reaction Ru(EtCp)2* + H* → Ru(EtCp)* + EtCpH* on Ru(10-11), EtCpH: 1-ethylcyclopentadiene
functional: harmonic transition-state theory on rev-vdW-DF2
remark: this method missed its lab check on barriers; the path may rise further; only an estimate, as no saddle converged
log10 of the forward reaction rate per site in s⁻¹ at unit coverages and 200 °C: -3.4
log10 of the forward reaction rate per site in s⁻¹ at unit coverages and 300 °C: -0.6
log10 of the forward reaction rate per site in s⁻¹ at unit coverages and 400 °C: 1.5
log10 of the reverse rate coefficient in s⁻¹ per surface site at 300 °C, for unit coverages of the reacting species: -20.2

hydroxylated α-Al$_{2}$O$_{3}$(0001) surface with 15.3 bridging OH groups per nm², band of the bend of OH bonded to two Al (mixed with the bend of OH bonded to two Al and Ru; the lower in wavenumber of 2 such; one mode per cell) at the reacting site after the step O-H* + Ru(EtCp)2 → O-Ru(EtCp)* + EtCpH, lateral cell size 1.4 nm²
functional: r²SCAN+rVV10
remark: the product may have lower forms; less sure, as it couples to atoms that were held
assigned motion's contribution to the vibrational band: 40 %

SiO$_{2}$/Si$_{0.75}$Ge$_{0.25}$(001) strained to Si, Si atom (bonded to 3 Si at 2.34 to 2.36 Å and 1 Ge at 2.37 Å; 4.9 Å from the defect's centre; 7.6 Å into the Si0.75Ge0.25 from the interface) at interstitial H (charge +1; 6.8 Å into the Si0.75Ge0.25 from the interface) in a stack
functional: PBEsol ΔSCF on HSE06 geometries
remark: atoms' shifts narrowly missed their lab check; one small model of the interface; the alloy is an ordered stand-in; the frozen core made Si's shifts 12% too large in test molecules
Si 2p XPS chemical shift relative to the average binding energy inside defect-free Si$_{0.75}$Ge$_{0.25}$: 0.21 eV
initial-state term of the Si 2p XPS chemical shift, measured from the mean peak position within the Si$_{0.75}$Ge$_{0.25}$ layer of the defect-free model: 0.21 eV
ΔE$_{B}$(Si 2p), final-state component, referred to the average line inside the Si$_{0.75}$Ge$_{0.25}$ in the defect-free structure: 0.00 eV

In/La co-doped rocksalt AlN with 8.33% In and 8.33% La on the cation sites, fully relaxed Al$_{40}$In$_{4}$La$_{4}$N$_{48}$ supercell, one special quasi-random structure
functional: r²SCAN+rVV10
average Bader charge of Al: 2.51 e
average Bader charge of La: 1.80 e
average Bader charge of In: 1.66 e
average Bader charge of N: -2.38 e

amorphous In-Ga-Zn oxide (In:Ga:Zn = 3:1:2), O atom (bonded to 2 In, 1 Ga and 1 Zn; to 1 In, 1 Ga and 1 Zn without the defect; 3.19 Å from the defect) at interstitial H (charge +1; as a hydroxyl; nearest metals Ga at 2.3 Å, In at 2.7 Å, In at 2.7 Å, In at 2.9 Å and In at 2.9 Å)
functional: r2SCAN
remark: such values missed their lab check; a learned potential made the glass; includes a lasting rearrangement of the glass
¹⁷O quadrupole coupling C_Q (eQV_zz/h): 4.52 MHz
quadrupolar asymmetry: 0.79

F-terminated Si(100)-(2×1) (one F per dimer atom), C atom (in C6H18N3Sn; bonded to 3 H and N; one of 6 alike) of reacted Sn(NMe2)4 (split into C6H18FN3Sn (with F from the slab, with no bond to the surface) and C2H6N (on Si)), coverage = 0.85/nm2
functional: r²SCAN ΔSCF on r²SCAN+rVV10 geometries
remark: not checked against measurements; other products may be lower
C 1s core-level shift (CLS) referenced to C with 3 H and one N as bonded neighbors in the isolated Sn(NMe2)4 molecule: 0.49 eV
initial-state contribution to the C 1s core-level shift relative to C bonded to 3 H and N in gas-phase Sn(NMe2)4: 1.40 eV
ΔE$_{FS}$, final-state part of the C 1s CLS referenced to C bound to 3 H and N in gaseous Sn(N(CH3)2)4: -0.91 eV

wurtzite aluminum nitride (P6$_{3}$mc), Ca$_{\mathrm{Al}}$-V$_{\mathrm{Al}}$, total spin moment of 0 μB in the 0 charge state and 1 μB in the -1 charge state
functional: HISS
remark: a lower electronic state was found; from an extrapolated curve; such barriers missed their lab check, and real ones can be far lower
electron capture barrier E$_{b}$ (classical, CCD, initial charge state q = 0): 2.24 eV
classical barrier for hole capture at charge state -1 (configuration-coordinate diagram): 0.30 eV

O vacancy with added N near the amorphous ZrO$_{2}$/amorphous SiO$_{2}$ interface, in the amorphous ZrO$_{2}$, 1.2 Å away from interface 1
functional: HSE06
remark: one site in one model
M$_{tot}$ (spin) for charge state -1: 0.00 μ_B
nearest-neighbor distance of the N atom, to Zr, charge state -1: 2.012 Å
net atomic charge on the N atom from IAO population analysis, charge state -1: -0.88 e

rhodium silicide (Pnma), Mo diffusing interstitially, lattice constants ordered as b < a < c
functional: r2SCAN
QTAIM charge of Mo in the ground-state configuration: 0.50 e
Mo magnetic moment in the lowest-energy configuration: 0.68 μ_B
relaxation volume Ω$_{rel}$ of the lowest-energy state: 23.1 Å³
d$_{min}$(Mo-Si) in the lowest-energy configuration: 2.46 Å
d$_{min}$(Mo-Rh) in the lowest-energy configuration: 2.61 Å

thermal ALD of MoSi2 on Mo/Si-terminated tetragonal MoSi2(110) from MoBr4, then SiHCl3, then H2, doses: 10 Pa for 2 s then 100 Pa for 10 s then 100 Pa for 10 s, with 5 s purges
functional: a mean-field microkinetic model on rev-vdW-DF2 (worse than guessing on published processes)
remark: this model missed its lab check; growth from the precursor alone may be false; some by-products' volatility is assumed; a dose's limit may be the assumed depth at some temperatures; near this end, the outcome rests on a by-product's vapour pressure, which is very unsure
ALD window upper limit (scan range 50–400 °C): 400 °C

amorphous InGaZnO_x (In/Ga/Zn molar ratio 4/1/1), In atom (neighbours O at 2.09, 2.11, 2.16 and 2.25 Å; H at 1.77 Å; nearest metal In at 3.21 Å; 1.77 Å from the defect) at interstitial H (charge -1; as H on metal; nearest metals In at 1.8 Å, Zn at 2.0 Å, In at 2.6 Å, Ga at 3.0 Å and Ga at 3.2 Å)
functional: LAK ΔSCF on r²SCAN geometries
remark: not checked against measurements; a learned potential made the glass; usually not the lowest form at this charge; without the cell's charged background, about 0.2 eV higher per unit of positive charge
XPS chemical shift ΔE$_{b}$ of the In 3d level relative to its mean in the defect-free film: 0.18 eV

hydroxylated α-cristobalite SiO$_{2}$(101) (single silanols, 4.9 OH/nm²), band of the bend of OH bonded to Si (mixed with the Si-O stretch of OH bonded to Si; motion of the slab's own bonds; one mode per cell) at the reacting site before the step O-SiMe3* + ZrCp(NMe2)3 → O-Zr(C5H5)(NMe2)2* + SiMe3(NMe2) (earlier: SiMe3(NMe2) binds at O-H and loses NMe2 as HNMe2), lateral cell size 1.6 nm²
functional: PBEsol
remark: not checked against measurements
IR intensity per cell with the field normal to the surface: 5.2 km/mol

Hf-site In near the a-HfO$_{2}$/a-InGa$_{3}$Zn$_{2}$O$_{8}$ interface, d = 5.7 Å from interface 2 into a-HfO$_{2}$, local coordination 7 × O
functional: HISS
remark: one site in one model; a metastable level in HSE06; the glass itself may hold the carrier; includes a wider rearrangement of the stack; the same calculation in HSE06 missed its lab check
thermodynamic transition level ε(0/-1) relative to the valence band maximum of amorphous InGa$_{3}$Zn$_{2}$O$_{8}$: 0.82 eV

fluorinated m-HfO$_{2}$($\bar{1}$11), F areal density 18.3 × 10¹⁴ cm⁻², reaction Hf* + 4 F* + NH3(g) → Hf vacancy + HfF4(NH3)(g) at a top Hf atom (originally bonded to 6 F; already out on the surface, 6.3 Å from its lattice site), rebuilt surface, 1.31 nm² simulation cell
functional: RPBE//r²SCAN+rVV10
remark: not checked against measurements; the surface has many rebuilt forms, and lower ones may exist; the surface is metastable, as it has a lower form
overall ΔE per removed atom: 0.17 eV

bilayer of BiTeCl (Te-Bi-Cl from the bottom) on BiTeCl (Cl-Bi-Te from the bottom) in AcB CbA stacking, atomic planes listed from the bottom, A/B/C for anions and a/b/c for cations
functional: LDA
remark: not checked against measurements
valence band maximum with respect to the top-surface vacuum level: -6.436 eV
conduction-band minimum (CBM) measured from the upper-surface vacuum level: -5.177 eV

HfSiO$_{4}$/Si(001), O atom (bonded to 2 Si at 1.68 to 1.78 Å and 1 Hf at 2.50 Å; 1.8 Å from the defect's centre; 0.3 Å into the amorphous HfSiO4 from the interface) at a Si dangling bond (backed by two Si and one O) (charge -1; 0.3 Å into the Si from the interface) in a stack
functional: HSE06
remark: one small model of the interface
ground-state IAO charge of O: -0.87 e

GaN(10$\bar{1}$0) slab with a single H adsorbed on every top-layer N and a single NH$_{2}$ on every top-layer Ga, band of the rock of CH3 bonded to Si (the 3rd highest in wavenumber of 3 such; one mode per cell) at the reacting site after the step N-H* + SiMe3(NMe2) → N-SiMe3* + HNMe2, lateral cell size 1.0 nm²
functional: rev-vdW-DF2
remark: not checked against measurements; the product may have lower forms
IR intensity per cell with the field normal to the surface: 0.5 km/mol

silicon carbide (F$\bar{4}$3m), B_Si at the Si core of the 30° Shockley partial dislocation, Burgers vector 1/6⟨112⟩, line along ⟨110⟩, glide plane (111), core structure: glide set, with its core atoms paired along the line, one defect per 12.3 Å of line
functional: HSE06 on r²SCAN geometries
remark: the same calculation in r2SCAN missed its lab check in Si
E$_{b}$ to the dislocation (E$_{b}$ > 0 attractive), E$_{F}$ at midgap, q$_{core}$ = +1, q$_{bulk}$ = -1: 2.28 eV
E$_{b}$ to the dislocation (q = +1, E$_{b}$ > 0 attractive): 4.30 eV
E$_{b}$ to the dislocation (q = 0, E$_{b}$ > 0 attractive): 2.24 eV
E$_{b}$ to the dislocation (q = -1, E$_{b}$ > 0 attractive): 0.74 eV

the aqueous cleavage of the Si-F bond of Si(SiH3)3-F (a cluster model of silicon after a halogen's etch) by water, 1 further explicit water, in pure water, direct path with no adduct
functional: ωB97M-V/SMD//B3LYP-D4
remark: this method missed its lab check; the change with temperature is unreliable
ΔG‡ at 80 °C (maximum rise in G from the reactants or any prior minimum): 107.4 kJ/mol
log10 of the Eyring rate constant per bond (s⁻¹) in pure water at 80 °C: -3.0
ΔG‡ at 160 °C (maximum rise in G from the reactants or any prior minimum): 119.7 kJ/mol
log10 of the Eyring rate constant per bond (s⁻¹) in pure water at 160 °C: -1.5

tetragonal germania, vanadium incorporated on the Ge sublattice
functional: r²SCAN with HSE06 band edges
remark: such peaks were too low in GaN; this method missed its lab check on levels
peak emission energy E$_{em}$ for electron capture at charge +1 (if radiative): 1.70 eV

anatase (titanium dioxide), vanadium incorporated on the Ti sublattice, charge +2, spin 1/2, about C1 symmetry, nucleus: O with 1 V at 1.79 Å and 2 Ti at 2.08 to 2.10 Å, 2.62 Å from the atom with the most spin
functional: r²SCAN on HSE06 geometries
remark: a lower, rearranged state exists; in a test radical the isotropic part was over 25% off the all-electron value
isotropic hyperfine interaction with the oxygen-17 nucleus: -11.6 MHz
¹⁷O anisotropic hfi parameter (A∥ − a)/2: -9.34 MHz

Mg/Zn(0001) (single adatom, B step, triangular microfacet)
functional: r²SCAN+rVV10
remark: this method missed its lab check on barriers
diffusion barrier for hops on the terrace above the step: 0.015 eV
activation energy for adatom hopping along the foot of the step: 0.172 eV
barrier for adatom descent by rolling over the step edge, from the upper-edge site: 0.080 eV
ESB for a descending hop (descent transition state relative to terrace transition state): -0.026 eV
E$_{a}$ for step descent by exchange (initial state at the upper step edge): 0.031 eV
Schwoebel barrier for exchange at the step edge (descent saddle less terrace saddle): -0.074 eV

amorphous indium-zinc oxide (1:3 In:Zn), In atom (with a share of the trapped electrons; neighbours O at 2.20, 2.28, 2.29, 2.30 and 2.47 Å; nearest metal Zn at 2.68 Å; 2.16 Å from the defect) at an O vacancy holding one H (charge -1; as H on metal; the missing O was bonded to 1 In and 3 Zn; nearest metals Zn at 1.9 Å, Zn at 2.0 Å, Zn at 2.1 Å, In at 2.2 Å and Zn at 3.1 Å)
functional: LAK on r²SCAN geometries
remark: such values missed their lab check, which had only other elements; a learned potential made the glass; it may ionize in a larger cell; metals trap two of the electrons, and in HSE06 such forms are almost never as stable as charge +1
¹¹⁵In quadrupolar coupling constant C_Q: -259 MHz
quadrupolar asymmetry: 0.51

Co(acac)3 adsorbed on Co/Si-terminated CoSi(100) precovered with 1.3 acac per nm², 1.56 nm² cell, acac: acetylacetonate
functional: RPBE//rev-vdW-DF2
remark: the same calculation in rev-vdW-DF2 missed its lab check on clean surfaces
E$_{ads}$ (negative if bound): 0.41 eV